Sn2SSe(100) slab (#31), t_film = 8.2 Å by PET-MAD-S 1.6 (machine-learned potential) => γ_surf 0.4 J m⁻²
alpha-Ta(110) slab, t_film = 11.6 Å by r²SCAN+rVV10 (remark: doubtful: it includes the strain energy of another functional's geometry) => γ_surf 2.8 J m⁻² [lab value: Ta (bcc, Im-3m): mean surface energy 2.9 J/m² (best value, extrapolated to 0 K)]
NiAs-type NiTe(10-10) slab (#194), t_film = 10.3 Å by PBEsol => γ_surf 0.6 J m⁻²
zinc-blende InP (F-43m), (110) surface, 10.3 Å film by Vashishta (force field) => γ_surf 0.6 J m⁻² [lab value: surface energy 0.86 J/m² (single crystal, (110) face, indentation bend fracture)]
monteponite (CdO), (001) surface, t_film = 4.8 Å by SevenNet-0 (machine-learned potential) => γ_surf 0.5 J m⁻² [lab value: CdO (Fm-3m): mean surface energy 0.5 J/m² (rough surface enthalpy from heat of dissolution of powder, heat of solution calorimetry)]
Mg3ZnO4 (P4/mmm), (110) surface, 6.4 Å film by rigid-ion Morse (force field) => γ_surf 1.1 J m⁻²
HfVO4(010) slab (#65), t_film = 9.9 Å by PBEsol => γ_surf 0.8 J m⁻²
beta-Ga2O3 (C2/m), (001) surface, 22.6 Å film by r2SCAN => γ_surf 1.3 J m⁻²
Pt3Au2Ag (Amm2), (010) surface, 6.9 Å film by EAM (force field) => γ_surf 1.7 J m⁻²
RhPd(110) slab (#123), t_film = 11.5 Å by PBEsol => γ_surf 2.3 J m⁻²
Si3C2Ge (Imm2), (100) surface, 4.7 Å film by PBE (remark: doubtful: it includes the strain energy of another functional's geometry) => γ_surf 1.6 J m⁻²
CuGaS2(11-20) slab (#156), t_film = 7.5 Å by PET-OMat-S (machine-learned potential) => γ_surf 0.2 J m⁻²
ScNbSi2(100) slab (#31), t_film = 3.7 Å by PBE => γ_surf 1.8 J m⁻²
SrCaZn4P4(010) slab (#12), t_film = 8.0 Å by PW91 (remark: doubtful: it includes the strain energy of another functional's geometry) => γ_surf 0.8 J m⁻²
Si2CGe (Pmn21), (100) surface, 5.2 Å film by PET-OMAD-S (machine-learned potential) => γ_surf 1.4 J m⁻²
Cd5STe4(11-20) slab (#160), t_film = 4.5 Å by LDA => γ_surf 0.3 J m⁻²